First-principles data

cubic La4As3 (I-43d, #220) by r²SCAN+rVV10 => energy of formation -1.55 eV/atom